First-principles data

ordered Ga₀.₅Al₀.₅As₀.₈₇₅Sb₀.₁₂₅ (space group Pm), under uniaxial strain of -3% in the [001] direction
functional: PBE+D4
electron effective mass: 0.07 m_e

SrAl₂TiO₆ (strontium aluminum titanium oxide) (space group R32)
functional: AM05
remark: doubtful
electron effective mass: 1.50 m_e

Sr₃Ni₂O₅ (strontium nickel oxide) (space group Immm), +2.4% biaxial (100) strain at constant perpendicular cell length
functional: rigid-ion Morse (force field)
remark: doubtful: it relaxed to a cell whose proportions differ from the given one's by over 8%
strain energy per atom: 14.69 meV/atom
average in-plane stress (tensile positive): 6.282 GPa

Ni-Fe compound NiFe (space group P4/nmm), +2% biaxial (110) strain at constant perpendicular cell length
functional: WC
average DOS within approximately ±0.2 eV of the Fermi level: 0.957 states/eV per atom
Fermi-surface average of v_F: 2.947 10⁵ m/s
spin polarization around the Fermi energy: -51.33 %
largest local magnetic moment (spin contribution): 2.625 Bohr magnetons
experiment: unstrained Fe0.5Ni0.5 (alloy, Fm-3m): ordered moment = 2.54 μB (single crystal, for Fe, 300 K, disordered, neutron scattering)

GaSbTe₃ (space group C2/m)
functional: LDA
remark: doubtful: it includes the strain energy of another functional's geometry
ΔH_f: -0.07 eV per atom

lonsdaleite (carbon) (space group P6₃/mmc)
functional: MACE-MPA-0 (machine-learned potential)
remark: without LO-TO splitting
highest phonon wavenumber at q = 0 (without LO–TO splitting): 1233 cm⁻¹
experiment: C (diamond, Fd-3m): highest zone-centre phonon = 1332 cm⁻¹ (single crystal, T2g, Raman)

CSi₂O₆ (space group C222)
functional: r²SCAN
remark: doubtful
reciprocal of the direction-averaged inverse hole effective mass: 2.419 m_e

W2TeO9 (space group P4/mmm), +1% biaxial strain in the (001) plane
functional: PBEsol
calculated band gap: 0.00 eV

Ti2Ta (space group P3m1)
functional: PBEsol
average DOS within approximately ±0.4 eV of the Fermi level: 1.585 states/eV per atom

SnSi2Ge3 (space group P3m1)
functional: r²SCAN
remark: doubtful: it includes the strain energy of another functional's geometry
ΔH_f: 0.08 eV per atom

ordered In₀.₂₅Ga₀.₇₅S (space group P3m1)
functional: SevenNet-0+D3(BJ) (machine-learned potential)
mean atomic volume: 22.6 Å^3/atom

K₃SbAs₂Cl₂ (space group Fmm2), at p = 3 GPa
functional: MACE-MPA-0 (machine-learned potential)
mean atomic volume: 27.9 Å^3/atom

PtSTe (space group R3m)
functional: optB88-vdW
softest optical mode frequency at q = 0 (negative if unstable): 84.85 cm⁻¹

AgFe₄V₃O₁₂ (silver iron vanadium oxide) (space group C2/m)
functional: PBE+U
mean atomic volume: 10.7 Å^3/atom

Co-Ag-Cu compound CoAg₂Cu (space group P-6m2)
functional: r²SCAN
average DOS within approximately ±0.2 eV of the Fermi level: 0.431 states/eV per atom
Fermi-surface average of v_F: 6.516 10⁵ m/s
spin polarization around the Fermi energy: -37.49 %
largest local magnetic moment (spin contribution): 2.101 Bohr magnetons

ordered Ga₀.₅Al₀.₅Sb₀.₅As₀.₅ (space group R3m)
functional: r²SCAN
ρ: 4.710 g/cc
average nearest-neighbor distance ⟨d_NN⟩: 2.513 Å
unit-cell parameter a: 4.177 Å
lattice constant c: 20.54 Å
⟨d⟩ from the Sb site to its 4 NNs: 2.618 Å